A neutral Zr self-interstitial (Zr_i) in WZrO4 (space group No. 141) (relative to the pure elements, supercell of 24 atoms) was studied in r2SCAN+SOC (remark: doubtful: it includes the strain energy of another functional's geometry), where its defect formation energy equals 0.14 eV.

Ga4Ir2Sc3 (space group No. 12) was studied in PET-MAD-S 1.6 (machine-learned potential), where its volume equals 17.0 Å³ per atom.

Substitutional Pb on the In site (PbIn) in SnIn2Zr5 (space group No. 140) (1 out of 8) was studied in r2SCAN+rVV10, where its density of states within about 0.4 eV of the Fermi level equals 1.024 states/eV per atom.

the (11-20) InNbS2 surface (space group No. 187) (thickness t = 8.2 Å) was studied in DFT (r2SCAN), where its work function equals 4.14 eV.

Within DFT (r2SCAN), the (010) CuAuRb2Te2 surface (space group No. 12) (thickness t = 8.1 Å) (remark: doubtful: the gap is so narrow that the bands may be crossed or inverted) is found to have a calculated smallest direct gap of 0.143 eV.

Within DFT-PBEsol, Mo2WTa3 (space group No. 65) is found to have an elastic Debye temperature of 307.5 K.

The (100) surface of Ba3MgGe2 (space group Ibam) (11.5 Å film) was studied in BEEF-vdW (remark: doubtful: it includes the strain energy of another functional's geometry), where its surface energy equals 0.60 J/m².

A neutral Cd vacancy defect (VCd) (site 2 of 5) in ZnCd5S3Se3 (space group No. 8) (24-atom simulation cell) was studied in hybrid DFT (HSE06), where its calculated widest gap near the Fermi level equals 1.296 eV, its calculated gap between filled and empty levels equals 0.000 eV and its largest spin moment on one atom equals 0.379 μB.

The (10-10) surface of TlCoCl3 (space group P63/mmc) (17.6 Å film) was studied in WC (remark: doubtful: it includes the strain energy of another functional's geometry), where its surface energy equals 0.12 J/m².

Within DD-RSH-CAM, Ti substituting for V in NaVO2F2 (space group P21) (1 in 4) is found to have a calculated widest gap near the Fermi level of 6.288 eV, a calculated gap between filled and empty levels of 6.288 eV, a net spin moment of the cell of 1 μB and a largest spin moment on one atom of 0.855 μB.

IrLi2Br5Cl (space group No. 1) was studied in DFT (LDA), where its density of states within about 0.4 eV of the Fermi level equals 0.649 states/eV per atom.

Within DFT-PBEsol, Hf substituting for Nb (next to 12 Co, 1 Nb and 3 Pt) in Nb3Co8Pt (space group P3m1) (1 in 9) (remark: not the ground state) is found to have a density of states within about 0.4 eV of the Fermi level of 1.325 states/eV per atom, a spin polarisation near the Fermi level of -8.26 %, a net spin moment of the cell of 5.781 μB and a largest spin moment on one atom of 0.755 μB.

In experiments on V (bcc, Im-3m), the work function is 4.3 eV (photoelectric emission). Within r2SCAN-L, the (111) bcc vanadium surface (thickness t = 3.4 Å) is found to have a work function of 4.19 eV.

Within hybrid DFT (HSE06), the (100) CuMoTi6 surface (space group No. 139) (thickness t = 10.7 Å) is found to have a calculated band gap of 0.00 eV.

Ta substituting for Ti in TiNi2ZnAl4 (space group I4/mmm) (1 in 4) was studied in DFT (r2SCAN), where its lattice constant a equals 3.917 Å, its lattice constant c equals 14.11 Å, its mean distance from the doped site to its 12 nearest neighbours equals 2.795 Å and its change in volume per atom equals 0.007 %.

the (11-20) indium bismuthide surface (space group No. 186) (thickness t = 7.1 Å) was studied in DFT-PBEsol, where its ionization potential equals 4.54 eV.

Within DFT (r2SCAN), the (010) surface of Ga5PAs2Sb2 (space group Cm) (6.1 Å film) is found to have an ionization potential of 5.15 eV.

the (010) Zn2CdMgSe4 surface (space group No. 8) (thickness t = 8.2 Å) was studied in DFT (r2SCAN), where its ionization potential equals 6.12 eV.

MgZn7S5Se3 (space group Cm) was studied in DFT-PBEsol, where its calculated widest gap near the Fermi level equals 1.714 eV and its calculated gap between filled and empty levels equals 1.714 eV.

Within hybrid DFT (HSE06), a neutral S-on-Hg antisite (site 1 of 2) in Hg2Zn4S5Se (space group P3m1) (36-atom cell) is found to have a calculated widest gap near the Fermi level of 1.758 eV and a calculated gap between filled and empty levels of 1.758 eV.

Within DFT-PBEsol, a neutral vanadium vacancy defect (Va_V) (site 1 of 2) in V2Ta4C3 (space group No. 156) (36-atom simulation cell) is found to have a density of states within about 0.4 eV of the Fermi level of 0.498 states/eV per atom.

When undoped AlF3 (R-3c) is measured, the band gap is 11.0 eV (approximate value). Ga substituting for Al in AlF3 (space group Pm-3m) (1 in 16) was studied in HISS, where its calculated widest gap near the Fermi level equals 11.08 eV and its calculated gap between filled and empty levels equals 11.08 eV.

Within vdW-DF-cx, substitutional Se on the Hg site (SeHg) in mercuric oxide (space group No. 154) (1 out of 12) (remark: doubtful: it includes the strain energy of another functional's geometry) is found to have a substitution energy of 1.96 eV.

Within DFT (LDA), Ga3AlTe2SSe (space group No. 8) (remark: doubtful: it includes the strain energy of another functional's geometry) is found to have an energy of formation of -0.50 eV per atom.

Substitutional Cd on the Zn site (CdZn) (next to 2 Cu, 4 Ir and 6 Zn) in Zn5CuIr2 (space group No. 139) (1 out of 20) was studied in DFT (r2SCAN), where its lattice constant a equals 5.366 Å, its lattice constant c equals 7.493 Å, its mean distance from the doped site to its 12 nearest neighbours equals 2.725 Å and its change in volume per atom equals 1.459 %.

In3Tl5C6 (space group No. 6) was studied in PET-MAD-S 1.6 (machine-learned potential), where its elastic Debye temperature equals 262.7 K.

Within DFT (r2SCAN), substitutional B on the O site (BO) in Cu6YO8 (space group No. 225) (1 out of 32) is found to have a substitution energy of -0.14 eV.

The (110) surface of YPdAuIn (space group F-43m) (9.6 Å film) was studied in vdW-DF3-opt2, where its work function equals 3.88 eV.

The (110) surface of ScTaCo2Bi2 (space group Pmn21) (7.7 Å film) was studied in DFT-PBEsol, where its work function equals 3.77 eV.

Within DFT (r2SCAN), monoclinic lanthanum tantalate is found to have a calculated widest gap near the Fermi level of 3.965 eV and a calculated gap between filled and empty levels of 3.965 eV.

Within PET-OMat-S (machine-learned potential), the (11-20) surface of Ag2Cu7 (space group R-3) (6.8 Å film) is found to have a surface energy of 1.27 J/m².

Cu5Pt6W (space group No. 65) was studied in SevenNet-l3i5 (machine-learned potential), where its energy of formation equals -0.21 eV per atom.